Calculated properties

optB88-vdW run on ordered CsRbTe0.5Se0.5 (Imma) (remark: doubtful: it includes the strain energy of another functional's geometry) finished: energy of mixing from CsRbTe and CsRbSe in the P4/nmm structure = 5.160 meV/atom